Simulation summary

| crystal | system | method | remark | result |
|---|---|---|---|---|
| oxidation of the Ge-Si bond in the SiGe cluster model GeH(SiH3)2-SiH3 by aqueous peracetic acid | concerted oxidation with 3 additional explicit waters, etchant concentration 1 mol L⁻¹ | LC-ωPBE-D3(BJ)/SMD//B3LYP-D4 | this method missed its lab check; ωB97M-V's barriers for Ge and SiGe are far above those from measured etch rates | ΔG‡ at 25 °C (maximum rise in G from the reactants or any prior minimum) 130.3 kJ mol⁻¹; log10 k (Eyring, per bond, k in s⁻¹, 25 °C, 1 M etchant) -10.0 |
| molybdenum film growth reaction Mo(CH2CHCHCH2)3(g) + 3 CH3OH(g) → Mo(s) + 6 C2H4(g) + 3 HCHO(g) | - | rev-vdW-DF2 | this method missed its lab check, putting depositions too far uphill | reaction energy from total electronic energies 3.70 eV; ΔrG at 200 °C, pi = 1 bar for every gas -0.89 eV; ΔrG at 300 °C, pi = 1 bar for every gas -1.73 eV; ΔrG at 400 °C, pi = 1 bar for every gas -2.55 eV |
| CH3C(CH3)C(CH3)CH3 adsorbed on Ru(10-11) | - | detailed balance with unit sticking on r2SCAN+rVV10//rev-vdW-DF2 | the same calculation in rev-vdW-DF2 missed its lab check on binding energies | log10 of the rate constant for desorption in s⁻¹ at 200 °C -0.9; log10 of the rate constant for desorption in s⁻¹ at 300 °C 2.5; log10 of the rate constant for desorption in s⁻¹ at 400 °C 4.8 |
| oxidation reaction between H2O2(aq) and the silicon-carbon bond of Si(OSiH3)3-CH3 (cluster representation of a low-permittivity organosilicate) | 3 more waters included explicitly, 1 mol dm⁻³ etchant, oxidation proceeds stepwise | r2SCAN-D4/SMD//B3LYP-D4 | this method missed its lab check | ΔG‡ at 25 °C (maximum rise in G from the reactants or any prior minimum) 122.7 kJ mol⁻¹; log10 k (Eyring, per bond, k in s⁻¹, 25 °C, 1 M etchant) -8.7 |
| non-crystalline Si4O5N2 | reaction Si-O + HF → Si-F + H-O of one molecule with one Si-O bond, for a single site chosen for its low-energy product, bond length 1.65 Å, the Si under attack bound to 2 O and 2 N and the departing O to 2 Si at 91° to that bond | rev-vdW-DF2 on r2SCAN+rVV10 geometries | the same calculation in r2SCAN+rVV10 missed its lab check on reaction energies; a learned potential made the glass; the attacked bond doesn't fully break | E(product) − E(empty glass) − E(free molecule) -1.28 eV |
| monoclinic (P21/c) Hf0.5Zr0.5O2 with La on 6.25% of cation sites and F on 3.12% of anion sites | cell and ions relaxed to zero stress, single Hf15Zr15La2O62F2 SQS cell | r2SCAN+rVV10 | - | density 7.820 g/cm3; effective frequency of the polar phonons 330 1/cm |
| β-silicon nitride | Na-for-Si substitution (Na(Si)), q = -3, without phonon-carrier scattering, orientational average | r2SCAN + T-matrix and Boltzmann transport | this method missed its lab check on dopants that give free carriers; the defect's scattering is probably a little low; this method makes the pure crystal's conductivity far too high | kL (300 K, defect conc. 1e17 cm⁻³) 204 W/(m·K); lattice thermal conductivity at room temperature for a defect concentration of 1 × 10¹⁸ cm⁻³ 195 W/(m·K); 300 K lattice thermal conductivity at a defect density of 1E19 cm-3 147 W/(m·K); κph (T = 300 K, N_def = 1 × 10²⁰ cm⁻³) 65.2 W/(m·K) |
| a-TiO2 substrate with 4.1 OH per nm² after the Ru(DMBD)(CO)3 precursor has reacted to give surface-bound Ru(DMBD)(CO)2 and free CO | reaction Ru(dmbd)(CO)2* + H2 → Ru(dmbd)(CO)(H2)* + CO, 1.46 nm² periodic slab model | rev-vdW-DF2//r2SCAN+rVV10 | not checked against measurements; one patch of a glass that a learned potential made | ΔE, separated reactants → adsorbed products 1.35 eV; ΔEr for non-interacting reactants going to non-interacting products 1.46 eV; gaseous product desorption energy 0.12 eV |
| Al atom occupying an Ni site in amorphous Ni60Nb40 | averaged over sites | RPBE on r2SCAN geometries | not checked against measurements; a learned potential made the glass; only 2 sites gave a value | E_sub (vs. bulk Al and bulk Ni) -0.17 eV |
| baddeleyite-type hafnium dioxide | O-Si pair (O(i)–Si(Hf)), charge +1, spin 1/2, about C1 symmetry, nucleus: Hf with 7 O at 2.05 to 2.21 Å, 2.98 Å from the atom with the most spin | HSE06 | the isotropic part lacks core polarization | A_iso(¹⁷⁷Hf) 7.37 MHz; ¹⁷⁷Hf dipolar HFC A_dip (A∥ = A_iso + 2A_dip) 1.70 MHz |
| silicon-I | O-Zn pair (O(i)–Zn(Si)), charge -1, spin 1/2, about Cs symmetry, nucleus: Si with 4 Si at 2.35 to 2.36 Å, 7.27 Å from the atom with the most spin | r2SCAN on HSE06 geometries | the isotropic part lacks core polarization | A_iso(²⁹Si) -35.9 MHz; A_dip(²⁹Si) (A∥ = A_iso + 2A_dip) -3.65 MHz |
| gas-phase reaction SbH2Cl → SbH2 + Cl | - | a collision-limit estimate on ωB97M-V//PBE0-D3(BJ) | not checked against measurements | common logarithm of an upper bound on the high-pressure-limit rate constant in s⁻¹ at 200 °C -18.7; common logarithm of an upper bound on the high-pressure-limit rate constant in s⁻¹ at 300 °C -12.6; common logarithm of an upper bound on the high-pressure-limit rate constant in s⁻¹ at 400 °C -8.4 |